Calculations on an additional lithium atom in the amorphous ZrSiO4 matrix (charge +1, Fermi level at mid-gap, mean over cells' lowest sites) with DD-PBE0 on r2SCAN geometries (remark: not checked against measurements; a learned potential made the glass) yield an E_sol (ref. free Li atom) of -4.67 eV.
With r2SCAN on HSE06 geometries, we obtain for a V_O center in MgO (magnesia) [Fm-3m] (charge +1, spin 1/2, about Oh symmetry, nucleus: O with 6 Mg at 2.10 to 2.11 Å, 3.57 Å from the atom with the most spin, mean of 24 alike) (remark: in a test radical the isotropic part was over 25% off the all-electron value) a ¹⁷O hyperfine coupling (A_xx + A_yy + A_zz)/3 of -0.79 MHz and an anisotropic ¹⁷O hyperfine coupling constant b (A∥ = a + 2b) of -0.10 MHz.
With PBEsol on r2SCAN+rVV10 geometries, we obtain for a free-standing (112) slab of tetragonal (P42/nmc) ZrO2 with 8 cation layers (indexed on a 3.6 × 3.6 × 5.2 Å cell, with 1 HCl taken up on each face per 37 Å² cell) (remark: not checked against measurements; it may have no barrier to the lower form; sensitive to the arrangement of H; only metastable) a magnitude of the vacuum potential step across the slab of 0.23 eV.
With HSE06 on r2SCAN geometries, we obtain for a single Ca interstitial in bond-switching amorphous SiO2 of ordinary density (Fermi level at mid-gap) (remark: not checked against measurements; the glass is a bond-switching model) a q of the most stable charge state of 2 e.
Calculations on a Mn_Ga center in ZB gallium(III) arsenide (net spin 4 μB at charge 0 and 5 μB at charge -1) with HSE06 (remark: depends on the cell's size) yield an offset ΔQ of the potential energy curve minima for charge states 0 and -1 of 1.06 amu^½ Å and a largest single-atom relaxation between charge states 0 and -1 of 0.04 Å.
With optB88-vdW//rev-vdW-DF2, we obtain for Hf(NH2)Cl(ads) on HfN(100) with Hf/N termination (remark: the same calculation in rev-vdW-DF2 missed its lab check; the program warned about an electronic state) a formation energy (reference phases: Hf(s), HCl(g), NH3(g), H2(g)) of -3.65 eV.
Calculations on substitutional F on the O site in amorphous Ga-Zn-O (Ga:Zn = 2:1) (at an O site originally bonded to Ga at 1.82 Å, Ga at 1.84 Å, Zn at 1.95 Å) with HSE06 (remark: a learned potential made the glass; not checked against measurements; one site in one model; includes a lasting rearrangement of the glass) yield a charge-state transition level (+1/-1) under the CBM of -0.36 eV.
Calculations on the AsH2⁻ + NCO dissociation channel of gas-phase AsH2(NCO)⁻ with ωB97M-V//ωB97X-D3(BJ) (remark: not checked against measurements) yield an energy change on dissociation at 0 K of 2.64 eV.